Task: estimate the RPBE//rev-vdW-DF2 result for the decomposition of Co(CH2CHCH2)(CO)3* to Co(CH2CHCH2)(CO)2* + CO* on N(CH3)2-covered Co/Si-terminated CoSi(100) at 2.6 N(CH3)2/nm² (1.56 nm² cell) (remark: an adsorbed state may be short-lived; the reactant is unbound in this method, so this means little).
Answer: barrier height from the adsorbed reactant to the transition state 0.12 eV